Simulation summary

compound	functional	remark	calculated insulator gap [eV]
a-Ta₀.₇Ho₀.₃O₂.₂/Ge stack	dielectric-dependent PBE0	a learned potential made the glass; this method failed its lab check; 4f levels left out	5.767
a-Ti₀.₉Zn₀.₁O₁.₃₈N₀.₃₅/GaN stack	dielectric-dependent PBE0	a learned potential made the glass	3.416
amorphous Al0.7Si0.3O1.2N0.3 on 4H-SiC	dielectric-dependent PBE0	a learned potential made the glass	6.469
a-Ta₀.₇Ca₀.₃O₂.₀₅/WS₂ monolayer stack	dielectric-dependent PBE0	a learned potential made the glass; this method failed its lab check	6.024
a-Ta₀.₆Ti₀.₄O₂.₃/GaAs stack	dielectric-dependent PBE0	a learned potential made the glass; this method failed its lab check	5.302
a-Y₀.₈Zr₀.₂O₀.₉₇N₀.₄₂/GaN stack	dielectric-dependent PBE0	a learned potential made the glass	3.778
a-LaO₁.₂₉N₀.₁₄/InGaAs₂ stack	dielectric-dependent PBE0	a learned potential made the glass; this method failed its lab check	3.918
amorphous GeO2 on 4H-SiC	dielectric-dependent PBE0	a learned potential made the glass	6.645
a-Ti₀.₈B₀.₂O₁.₉/GaN stack	dielectric-dependent PBE0	a learned potential made the glass	5.226
amorphous Ga0.9Ti0.1O1.55 on InAlAs2	dielectric-dependent PBE0	a learned potential made the glass; this method failed its lab check	4.838
a-Y₀.₉Al₀.₁O₁.₂₉N₀.₁₄/4H-SiC stack	dielectric-dependent PBE0	a learned potential made the glass	4.373
a-Zr₀.₆Ca₀.₄O₁.₆/GaN stack	dielectric-dependent PBE0	a learned potential made the glass	5.794
a-Ge₂Nd₂O₇/4H-SiC stack	dielectric-dependent PBE0	a learned potential made the glass; 4f levels left out	5.441
a-MgO/SiGe stack	dielectric-dependent PBE0	a learned potential made the glass; this method failed its lab check	5.660
a-Sc₀.₈Y₀.₂O₁.₅/SiGe₃ stack	dielectric-dependent PBE0	a learned potential made the glass; this method failed its lab check	5.954
a-Al₀.₈Sc₀.₂O₁.₅/InP stack	dielectric-dependent PBE0	a learned potential made the glass; this method failed its lab check	6.982
amorphous P2O5 on InGaAs2	dielectric-dependent PBE0	a learned potential made the glass; this method failed its lab check	8.908
amorphous Ba0.7Al0.3O1.15 on 4H-SiC	dielectric-dependent PBE0	a learned potential made the glass	4.726
a-Zr₀.₇Si₀.₃O₂/4H-SiC stack	dielectric-dependent PBE0	a learned potential made the glass	6.224
amorphous Sc0.9Si0.1O1.55 on 4H-SiC	dielectric-dependent PBE0	a learned potential made the glass	6.165
amorphous Zr1O1.45N0.36 on Ge	dielectric-dependent PBE0	a learned potential made the glass; this method failed its lab check	4.139
amorphous Sr0.6Ta0.4O1.6 on Si	dielectric-dependent PBE0	a learned potential made the glass; this method failed its lab check	6.164
amorphous Ta0.8La0.2O2.3 on GaN	dielectric-dependent PBE0	a learned potential made the glass	5.689
a-Al₀.₈Ta₀.₂O₁.₇/Ge stack	dielectric-dependent PBE0	a learned potential made the glass; this method failed its lab check	7.096
a-LaTaO₄/GaSb stack	dielectric-dependent PBE0	a learned potential made the glass; this method failed its lab check	5.797
a-Ho₂O₃/Ge stack	dielectric-dependent PBE0	a learned potential made the glass; this method failed its lab check; 4f levels left out	5.244
a-Zr₀.₆La₀.₄O₁.₈/Si₃Ge stack	dielectric-dependent PBE0	a learned potential made the glass; this method failed its lab check	5.531
a-B₀.₈Ba₀.₂O₁.₄/WSe₂ monolayer stack	dielectric-dependent PBE0	a learned potential made the glass; this method failed its lab check	8.386
a-Nb₀.₉Zr₀.₁O₂.₄₅/GaSb stack	dielectric-dependent PBE0	a learned potential made the glass; this method failed its lab check	5.379
a-Mg₀.₅Ti₀.₅O₁.₂₉N₀.₁₄/SiGe₃ stack	dielectric-dependent PBE0	a learned potential made the glass; this method failed its lab check	4.754
a-Hf₀.₉Mg₀.₁O₁.₉/GaN stack	dielectric-dependent PBE0	a learned potential made the glass	5.991
a-B₀.₈Zn₀.₂O₁.₄/GaN stack	dielectric-dependent PBE0	a learned potential made the glass	8.454